{"compound": "amorphous In-Ga-O with In:Ga = 3:1", "system": "In atom (bonded to 6 O; 3.95 Å from the defect) at an O vacancy (charge +2; the missing O was bonded to 2 In and 1 Ga; nearest metals In at 2.1 Å, Ga at 2.4 Å, In at 2.8 Å, In at 3.1 Å and In at 3.5 Å)", "method": "r2SCAN", "remark": "not checked against measurements; a learned potential made the glass; includes a lasting rearrangement of the glass; without the cell's charged background, about 0.2 eV higher per unit of positive charge; with the core hole its sign may differ", "In 1s binding energy shift in the initial-state approximation, relative to the In mean in the pristine film [eV]": -0.12, "initial-state In 1s core-level shift (CLS) from the same atom's binding energy in the pristine structure [eV]": 0.05}
{"compound": "CH3F adsorbed on Pt(111)", "method": "rev-vdW-DF2", "ΔE_ZPE upon adsorption [eV]": 0.02, "Bader net charge Q_ads [e]": -0.01, "change in work function due to adsorption of one adsorbate per 1.29 nm² [eV]": -0.34, "highest harmonic wavenumber of the adsorbate [1/cm]": 3035}
{"compound": "decomposition of adsorbed cyclo[C(CH₃)(SiCl₂)CHCHCHCH] to adsorbed cyclo[C(CH₃)(SiCl)CHCHCHCH] and adsorbed Cl on Si-terminated PtSi(011) (cell axes b < a < c)", "method": "r2SCAN+rVV10//rev-vdW-DF2", "remark": "not checked against measurements; the surface itself rearranges", "reaction energy E_rxn, non-interacting separate adsorbates [eV]": -0.16}
{"compound": "TiO₂:La,Li (rutile, 1 La_Ti + 1 Li_i in 8 f.u.)", "system": "most stable of the configurations tested, unstressed P1 structure, axes as in ideal rutile with a ≤ b", "method": "LDA", "remark": "the same calculation in r2SCAN+rVV10 missed its lab check; the rutile cell is partly reconstructed; the cell is polar, so this may be a frozen ferroelectric's response; undoped rutile TiO2 comes out much too soft", "soft TO mode frequency for E ∥ a [1/cm]": 257, "wavenumber of the soft transverse optical phonon polarised along b [1/cm]": 257, "polar soft-mode frequency ω_SM along c [1/cm]": 114, "a-axis soft-mode contribution normalized to the a-axis ionic dielectric constant": 0.20, "fractional soft-mode contribution to ε_ion along b": 0.33, "soft-mode share of the c-axis lattice permittivity": 0.16}
{"compound": "rutile cell of 8 TiO₂ formula units in which 2 Sc and 1 Mo occupy Ti sites", "system": "lowest-energy ordering found, stress-free Imm2 structure", "method": "r2SCAN+rVV10", "remark": "not checked against measurements", "calculated VBM–CBM gap [eV]": 2.32}
{"compound": "B at the Σ7 (321)[-111] symmetric tilt grain boundary in fcc Ir", "system": "one solute atom per 0.83 nm²", "method": "r2SCAN", "remark": "not checked against measurements", "interstitial-solute surface segregation energy, bulk Ir reference, as-cleaved solute position (negative for favorable segregation) [eV]": -1.72}
{"compound": "amorphous InGaZnO₄ generated with a cooling rate of 3 K/ps", "system": "In atom (bonded to 6 O at 2.12 to 2.27 Å), no defects, quench #3", "method": "LAK on r2SCAN geometries", "remark": "such values missed their lab check, which had only other elements; a learned potential made the glass", "¹¹⁵In NQCC (C_Q) [MHz]": 119}
{"compound": "monoclinic gallium(III) oxide", "system": "Ta atom occupying a Ga lattice site, 4i Wyckoff site, 6 O neighbours, mean distance 2.00 Å", "method": "r2SCAN with HSE06 band edges", "remark": "a lower state may be missing; a further charge may be stable", "upper limit of the stable charge-state range [e]": 2, "lowest stable charge state q [e]": 0.00}
{"compound": "wurtzite Al₀.₇₅Sc₀.₂₅N with 8.33% La on the cation sublattice", "system": "(0001)-oriented film at +3% biaxial strain, single Al₃₂Sc₁₂La₄N₄₈ special quasirandom structure, lowest unconstrained polarization-switching path found for 48 formula units", "method": "r2SCAN+rVV10", "remark": "not checked against measurements", "ΔE_sw (switching barrier) [meV per formula unit]": 47.5}
{"compound": "dissociative attachment process e + WO₂Br₂ → O + WOBr₂⁻ in the gas phase", "method": "CCSD(T)//ωB97X-D3(BJ)", "remark": "not checked against measurements; some of this molecule's thresholds have a large triples correction", "E_th (thermochemical, 0 K) [eV]": 4.97}
{"compound": "cubic Mo₃Al", "space_group": "Pm3̄n", "system": "Ru atom occupying an Al lattice site", "method": "r2SCAN", "remark": "not checked against measurements", "E_f − E_f,min for Ru sites, Mo-rich limit bounded by zero native defect formation energy [eV]": 0.00, "E_f − E_f,min for Ru sites, Al-rich limit bounded by zero native defect formation energy [eV]": 2.44, "relative formation energy of Ru (most stable site = 0) at chemical potentials midway between the two limits [eV]": 1.06}
{"compound": "4H-silicon carbide", "system": "Fe atom occupying a Si lattice site, substitutional site 2b, coordination number 4 with C ligands, mean bond length at the site 1.89 Å", "method": "r2SCAN with HSE06 band edges", "remark": "such peaks were too low in GaN; this method missed its lab check on levels", "peak emission energy E_em for electron capture at charge +1 (if radiative) [eV]": 2.00}
{"compound": "InAl7N8", "space_group": "Cm", "system": "Au on Al's site, an ordered alloy, on the 4b site with 4 N neighbours at a mean 1.90 Å", "method": "G0W0 from r2SCAN + r2SCAN relaxation energies", "remark": "spin-orbit coupling matters here, and is left out; less sure for a partly filled d or f shell; the host's gap may be too narrow; not converged with the cell's size; not checked against measurements", "(-/2-) defect level above the top of the valence band [eV]": 2.97}
{"compound": "Co(0001)/w-AlN(0001)/Co(0001) junction in short circuit", "system": "8 cation planes thick, hcp Co strained to fit the film, abrupt single-domain model", "method": "r2SCAN+rVV10", "remark": "not checked against measurements", "mean bulk cation–anion polar displacement along the out-of-plane direction [Å]": 0.59}
{"compound": "SiBr₄ on θ = 0.25 ML O (hcp hollows, 2×2) on Ru(0001)", "system": "molecularly adsorbed at 0.99 per nm²", "method": "r2SCAN+rVV10", "remark": "at best metastable, as a reacted form is lower in r2SCAN+rVV10", "sum of the net atomic Bader charges over the adsorbate [e]": 0.34, "adsorbate-induced work-function shift, Δφ [eV]": -0.26}
{"compound": "the gas-phase reaction SnCl3(OAc) → SnCl3 + OAc", "method": "ωB97M(2)//PBE0-D3(BJ)", "remark": "not checked against measurements", "bond dissociation energy at 298 K (as an enthalpy) [kJ/mol]": 364.9}
{"compound": "amorphous Ga-Zn oxide (Ga:Zn = 1:1)", "system": "Ga atom (bonded to 4 O; 3.16 Å from the defect) at an O vacancy (charge +2; the missing O was bonded to 2 Ga and 1 Zn; nearest metals Ga at 1.9 Å, Ga at 2.0 Å, Zn at 2.2 Å, Zn at 3.1 Å and Ga at 3.2 Å)", "method": "HSE06 on r2SCAN geometries", "remark": "such values missed their lab check; a learned potential made the glass", "nuclear quadrupole coupling constant C_Q of ⁷¹Ga [MHz]": -14.8}
{"compound": "gas-phase dissociative ionization e⁻ + tBuCl → CH3CCl(CH2)CH3⁺ (rearranged) + H + 2 e⁻", "system": "parent molecule: tert-butyl chloride", "method": "CCSD(T)//ωB97X-D3(BJ)", "E_th (thermochemical, 0 K) [eV]": 11.40}
{"compound": "a-InGaZnO (In:Ga:Zn = 1:3:2) with one O atom replaced by F", "system": "O site with d(O–Ga) = 1.84, 2.01 Å and d(O–Zn) = 1.98, 2.16 Å in the defect-free cell, ε_F at CBM, μ = ½E(F₂) and ½E(O₂)", "method": "HSE06", "remark": "a learned potential made the glass; not checked against measurements; one site in one model", "defect formation energy, q = +1 [eV]": -0.12, "defect formation energy, q = -1 [eV]": 0.93}
{"compound": "amorphous In-Ga-Zn-O (In:Ga:Zn = 5:1:6)", "system": "In atom (neighbours O at 2.13, 2.15, 2.15, 2.20, 2.22 and 2.42 Å; nearest metal Zn at 3.02 Å; 4.27 Å from the defect) at an O vacancy (charge +1; the missing O was bonded to 1 In, 1 Ga and 2 Zn; nearest metals Zn at 1.8 Å, Zn at 1.8 Å, In at 2.6 Å, Ga at 2.9 Å and Zn at 3.5 Å)", "method": "r2SCAN", "remark": "not checked against measurements; a learned potential made the glass; it may ionize in a larger cell; this method's Ga and In couplings were 30 to 70% too small in two measured radicals; the isotropic part lacks core polarization; this form is never the stable one in HSE06", "¹¹⁵In isotropic hyperfine coupling constant [MHz]": 76.8, "¹¹⁵In A-tensor principal value (smallest by absolute value) [MHz]": 76.4, "intermediate-magnitude principal value of the ¹¹⁵In hyperfine tensor [MHz]": 76.5, "largest-magnitude principal value of the ¹¹⁵In hyperfine tensor [MHz]": 77.5}
{"compound": "Ag on Ta's site in amorphous Ru37Ta37N26", "system": "mean over sites", "method": "r2SCAN", "remark": "not checked against measurements; a learned potential made the glass; only 2 sites gave a value", "substitution energy relative to bulk Ag and bulk Ta [eV]": 3.04}
{"compound": "antiferrodistortive STO", "system": "Sr-site vacancy, charge -1, spin 1/2, about C1 symmetry, nucleus: O with 2 Ti at 2.08 to 2.09 Å and 2 Sr at 2.72 to 2.78 Å, with the most spin", "method": "r2SCAN on HSE06 geometries", "remark": "this charge is never the stable one; some of the distortion may be the host's own; in a test radical the isotropic part was over 25% off the all-electron value", "¹⁷O isotropic hyperfine coupling constant [MHz]": -83.3, "A_dip(¹⁷O) (A∥ = A_iso + 2A_dip) [MHz]": -105}
{"compound": "lone N atom on a single substrate-free layer of pristine 2D h-BN", "system": "at the landing position", "method": "r2SCAN+rVV10", "distance to the membrane center plane [Å]": 1.49, "q_Bader(N) [e]": -0.65, "magnetic moment in the PAW sphere of N [μB]": 0.66, "nearest-neighbor distance from guest N to sheet B [Å]": 1.51, "shortest distance from the guest N to the sheet's N [Å]": 1.53, "largest shift in position of a sheet atom [Å]": 0.58}
{"compound": "a shorted capacitor of polar (Pca21) Hf0.5Zr0.5O2 (111) between Ru(0001) electrodes", "system": "6 cation planes thick, ordered alloy, hcp Ru strained to fit the film, abrupt single-domain model, polarization counted from cubic fluorite, with 1/4 O added for each outermost cation at its top interface", "method": "RPBE on r2SCAN+rVV10 geometries", "remark": "not checked against measurements", "shift in the average of the top and bottom electron barriers on switching the polarization from down to up [eV]": -0.06, "energy of the up-polarized state relative to the down-polarized state [J/m^2]": -0.35}